Calculated properties

Q: What does r2SCAN+rVV10 give for orthorhombic KF<sub>3</sub> [Pnma]?
A: The density is 2.67 g/cm³, the energy above competing phases is -25 meV/atom and the cohesive energy is 2.51 eV/atom.